A (211)-oriented surface of filled skutterudite YFe4P12 (P-terminated, with FeP2 (out of Fe2P2) and P beneath) was studied in r²SCAN, where its E_vac − EF equals 4.8 eV.
Within r²SCAN, the (100) surface of Y3RuPd2 (space group P4/mmm) (ending in RuPd2 over 3 Y) is found to have an E_vac − EF of 4.4 eV.
A (010)-oriented surface of Pt1 S5 Y6 (space group C2/m, no. 12) (Y2S2-terminated, with Y2PtS beneath) was studied in r²SCAN, where its E_vac − EF equals 2.6 eV.
Within r²SCAN, a (100)-oriented surface of Ga12 Pt1 Tb4 (space group Im-3m, no. 229) (terminated by half a layer of Ga, with PtGa8 beneath) is found to have an E_vac − EF of 4.3 eV.
A (10-11)-oriented surface of Cr1 Nb3 S6 (space group P6322, no. 182) (S-terminated, with Nb, S, S, Nb, S, S, Nb, S and Cr beneath) was studied in r²SCAN, where its E_vac − EF equals 4.6 eV.
Within r²SCAN, a (311)-oriented surface of B2 La5 N6 (space group C2/m, no. 12) (LaB-terminated, with N beneath) is found to have an E_vac − EF of 1.6 eV.
Within r²SCAN, the (010) surface of NdCoC2 (space group Cc) (ending in C over NdCoC) is found to have an E_vac − EF of 3.2 eV.
A (110)-oriented surface of Ge2 In1 La2 (space group P4/mbm, no. 127) (La-terminated, with 2 In beneath) was studied in r²SCAN, where its E_vac − EF equals 2.8 eV.
A (110)-oriented surface of skutterudite SrRu4Sb12 (Sb-terminated, with 2 Sb beneath) was studied in r²SCAN, where its E_vac − EF equals 4.4 eV.
A (011)-oriented surface of Al3 Cu2 Fe1 Hf1 Zr2 (space group Amm2, no. 38) (Zr-terminated, with Cu beneath) was studied in r²SCAN, where its E_vac − EF equals 3.5 eV.
Within r²SCAN, a (110)-oriented surface of L12 LuAl3 (space group Pm-3m, no. 221) (terminated by 2 Al, with LuAl beneath) is found to have an E_vac − EF of 4.1 eV.
Within r²SCAN, a (010)-oriented surface of B7 Cr1 Nb3 (space group Cmcm, no. 63) (terminated by 2 B, with 2 Nb beneath) is found to have an E_vac − EF of 4.5 eV.
The (111) surface of CsCl-type LaIn (space group Pm-3m) (ending in half a plane of In over La) was studied in r²SCAN, where its E_vac − EF equals 3.4 eV.
Within r²SCAN, a (100)-oriented surface of B7 Fe2 (space group Pbam, no. 55) (Fe-terminated, with 3 B beneath) is found to have an E_vac − EF of 5.4 eV.
A (10-11)-oriented surface of Al4 C5 Zr2 (space group R-3m, no. 166) (C-terminated, with Zr and Al beneath) was studied in r²SCAN, where its E_vac − EF equals 5.0 eV.
Within r²SCAN, the (110) surface of Ni7Ir (space group Fm-3m) (ending in NiIr (out of Ni3Ir) over 4 Ni) is found to have an E_vac − EF of 4.7 eV.
A (0001)-oriented surface of Ga1 Pt1 Sc4 Zn2 (space group R-3m, no. 166) (Zn-terminated, with Sc beneath) was studied in r²SCAN, where its E_vac − EF equals 4.2 eV.
The (100) surface of WNi6Ga (space group P4/mmm) (ending in 4 Ni over WNi2Ga) was studied in r²SCAN, where its E_vac − EF equals 4.7 eV.
A (001)-oriented surface of Mo2 O6 V1 (space group P42/mnm, no. 136) (VO2-terminated, with Mo beneath) was studied in r²SCAN, where its E_vac − EF equals 3.9 eV.
Within r²SCAN, a (001)-oriented surface of Ca2 Ge3 Mg1 Rh4 (space group P-4m2, no. 115) (Ge-terminated, with 2 Rh beneath) is found to have an E_vac − EF of 5.0 eV.
Within r²SCAN, the (111) surface of In3S4 (space group Fd-3m) (ending in In over 3 S) is found to have an E_vac − EF of 5.0 eV.
Within r²SCAN, the (100) surface of YMn8Fe4 (space group Cm) (ending in YMn4 over Mn) is found to have an E_vac − EF of 4.1 eV.
Within r²SCAN, a (001)-oriented surface of Hf1 Zn5 Zr4 (space group P4/mmm, no. 123) (Zr-terminated, with Zn, Zr, Zn, Zr, Zn and Hf beneath) is found to have an E_vac − EF of 4.0 eV.
A (0001)-oriented surface of Ag2 Al7 Ca3 (space group R-3m, no. 166) (terminated by half a layer of Al, with Ca beneath) was studied in r²SCAN, where its E_vac − EF equals 2.9 eV.
The (111) surface of NpOs2 (space group Fd-3m) (ending in 3 Os over Np) was studied in r²SCAN, where its E_vac − EF equals 5.1 eV.
Within r²SCAN, the (211) surface of MoAl12 (space group Im-3) (ending in Al over Al, Al and Al) is found to have an E_vac − EF of 4.3 eV.
Within r²SCAN, a (101)-oriented surface of Se1 Si1 Th1 (space group I4/mmm, no. 139) (Se-terminated, with Th beneath) is found to have an E_vac − EF of 3.7 eV.
A (102)-oriented surface of Bi1 O5 Y2 (space group P21/c, no. 14) (terminated by 6 O (out of 10 O), with YBi beneath) was studied in r²SCAN, where its E_vac − EF equals 6.0 eV.
A (10-10)-oriented surface of Al3 Ce1 Ni2 (space group P6/mmm, no. 191) (Ni-terminated, with 2 Al beneath) was studied in r²SCAN, where its E_vac − EF equals 4.2 eV.
The (110) surface of Zr2WSi2 (space group P4/mbm) (ending in half a plane of Si over Zr) was studied in r²SCAN, where its E_vac − EF equals 4.1 eV.
Within r²SCAN+rVV10, a (10-2)-oriented surface of Ge1 Se4 Yb2 (space group P21/m, no. 11) (Se-terminated, with half a layer of Yb, half a layer of Yb, Se and Ge beneath) is found to have an E_vac − EF of 4.3 eV.
Within r²SCAN+rVV10, a (10-11)-oriented surface of Pr3 Sb5 Ti1 (space group P63/mcm, no. 193) (terminated by half a layer of PrSb, with Sb beneath) is found to have an E_vac − EF of 4.1 eV.